Calculations on a (001)-oriented surface of orthorhombic LiTiO(AsO4) in Pnma with r2SCAN+rVV10 (remark: about 0.3 eV more on a face of like energy) yield an electron affinity (semilocal DFT) of 3.25 eV and an ionisation energy I at the semilocal level of 7.07 eV.
Calculations on the (010) surface of ZnMoO4 in P2/c with r2SCAN+rVV10 yield an electron affinity (semilocal DFT) of 4.79 eV and an ionisation energy I at the semilocal level of 7.29 eV.
With DFT-r2SCAN, we obtain for the (100) surface of Ba4Bi2O in I4mm (remark: a learned potential puts a cut that couldn't be used 0.16 J/m² lower) an electron affinity (semilocal DFT) of 1.82 eV and an ionisation energy I at the semilocal level of 2.74 eV.
With r2SCAN+rVV10, we obtain for a (112)-oriented scheelite-type NaBiW2O8 surface in I-4 an electron affinity (semilocal DFT) of 4.02 eV and an ionisation energy I at the semilocal level of 7.43 eV.
Calculations on a (01-12)-oriented surface of rhombohedral calcium tin fluoride (CaSnF6) in R-3 with r2SCAN+rVV10 yield an electron affinity (semilocal DFT) of 4.01 eV and an ionisation energy I at the semilocal level of 10.59 eV.
Calculations on a (001)-oriented surface of monoclinic Ba5Nb2O9(O2) in C2/c with r2SCAN+rVV10 yield an electron affinity (semilocal DFT) of -0.05 eV and an ionisation energy I at the semilocal level of 3.10 eV.
With r2SCAN+rVV10, we obtain for the (100) surface of Cd2ZnS3 in Imm2 an electron affinity (semilocal DFT) of 4.51 eV and an ionisation energy I at the semilocal level of 6.26 eV.
Calculations on the (11-20) surface of CdAl4As4Se in R3m with r2SCAN+rVV10 yield an electron affinity (semilocal DFT) of 3.76 eV and an ionisation energy I at the semilocal level of 5.59 eV.